First-principles data

Q: What does r2SCAN meta-GGA give for Cu2C [Fm-3m]?
A: The ρ is 7.684 g/cm3, the average nearest-neighbor distance ⟨dNN⟩ is 2.137 Å, the unit-cell edge length a is 4.936 Å and the average distance from the Cu site to its 4 nearest neighbors is 2.137 Å.

Task: estimate the DFT (PBEsol) result for BiSnCu [F-43m].
Answer: ρ 9.137 g/cm3, average nearest-neighbor distance ⟨dNN⟩ 2.848 Å, unit-cell edge length a 6.576 Å and average distance from the Cu site to its 8 nearest neighbors 2.848 Å

Q: What does r2SCAN meta-GGA give for TaSb2 [I4/mmm]?
A: The ρ is 10.97 g/cm3, the average nearest-neighbor distance ⟨dNN⟩ is 2.980 Å, the unit-cell edge length a is 3.668 Å, the cell length c is 9.547 Å and the average distance from the Ta site to its 10 nearest neighbors is 3.049 Å.

Q: What does r2SCAN meta-GGA give for GeSnO4 [Cc]?
A: The ρ is 3.775 g/cm3, the average nearest-neighbor distance ⟨dNN⟩ is 1.774 Å, the unit-cell edge length a is 5.371 Å, the lattice constant b is 9.400 Å, the cell length c is 8.902 Å and the interaxial angle β in the conventional cell is 91.68 °.

Task: estimate the r2SCAN meta-GGA result for Cd3SSe2 [P31m].
Answer: ρ 5.275 g/cm3, average nearest-neighbor distance ⟨dNN⟩ 2.592 Å, unit-cell edge length a 7.413 Å, cell length c 6.976 Å and average distance from the Cd site to its 4 nearest neighbors 2.620 Å

Q: What does r2SCAN meta-GGA give for Sn2O [P-3m1]?
A: The ρ is 7.132 g/cm3, the average nearest-neighbor distance ⟨dNN⟩ is 2.483 Å, the unit-cell edge length a is 3.190 Å, the cell length c is 6.695 Å and the average distance from the Sn site to its 3 nearest neighbors is 2.483 Å.

Q: What does r2SCAN meta-GGA give for Fr2KBiH2F4 [I4/mmm]?
A: The ρ is 5.707 g/cm3, the average nearest-neighbor distance ⟨dNN⟩ is 2.506 Å, the unit-cell edge length a is 6.849 Å, the cell length c is 9.578 Å and the average distance from the K site to its 6 nearest neighbors is 2.576 Å.

Q: What does r2SCAN meta-GGA give for TiVNb2N2 [Imm2]?
A: The ρ is 6.749 g/cm3, the average nearest-neighbor distance ⟨dNN⟩ is 2.045 Å, the unit-cell edge length a is 4.116 Å, the lattice constant b is 4.331 Å, the cell length c is 8.631 Å and the average distance from the Nb site to its 3 nearest neighbors is 2.098 Å.

Q: What does r²SCAN+rVV10 give for Au2CdF8 [C2/m]?
A: The ρ is 6.777 g/cm3, the average nearest-neighbor distance ⟨dNN⟩ is 1.954 Å, the unit-cell edge length a is 9.445 Å, the lattice constant b is 6.544 Å, the cell length c is 5.315 Å and the interaxial angle β in the conventional cell is 100.9 °.

Experimentally, Al2CdS4 (thiogallate, I-4) has a density of 3.06 g/cm³.
Task: estimate the r²SCAN+D3(BJ) result for Al2CdS4 [R-3m].
Answer: ρ 3.287 g/cm3, average nearest-neighbor distance ⟨dNN⟩ 2.274 Å, unit-cell edge length a 3.734 Å, cell length c 36.98 Å and average distance from the Cd site to its 6 nearest neighbors 2.622 Å

Task: estimate the r2SCAN meta-GGA result for Al3Ge [Fm-3m].
Answer: ρ 3.776 g/cm3, average nearest-neighbor distance ⟨dNN⟩ 2.799 Å, unit-cell edge length a 6.464 Å and average distance from the Al site to its 8 nearest neighbors 2.799 Å

Q: What does r2SCAN meta-GGA give for B2 InPd ([110] axis strained uniaxially by -1.6%)?
A: The ρ is 10.58 g/cm3, the average nearest-neighbor distance ⟨dNN⟩ is 2.808 Å, the shortest In–neighbor distance in the first coordination shell is 2.808 Å, the longest In bond length in the first coordination shell is 2.843 Å and the mean transverse normal strain is 0.619 %.